According to LDA, LaPdGe2Si (space group I4mm) (+1% biaxial strain in the (100) plane) has a N(E) within ~0.2 eV of E_F of 0.255 states/eV per atom and a ⟨σ_∥⟩ (tension positive) of 1.288 GPa.
At the HSE06 level, Sc2ZnSi2 (space group P4/mbm) shows a N(E) within ~0.2 eV of E_F of 0.205 states/eV per atom.
At the r2SCAN level, Ti3Ni2Ga (space group P4/mmm) shows a N(E) within ~0.2 eV of E_F of 0.997 states/eV per atom, a direction-averaged ω_p of 4.005 eV, a Drude ħω_p (ab-plane component) of 4.287 eV, an intraband plasma frequency ω_p (E ∥ c) of 3.368 eV, a bulk resistivity × MFP, directional mean of 9.701 10⁻¹⁶ Ω m² and a basal-plane ρλ of 8.277 10⁻¹⁶ Ω m².
According to WC, Sc2Pt3Al (space group R-3m) has a N(E) within ~0.2 eV of E_F of 0.524 states/eV per atom.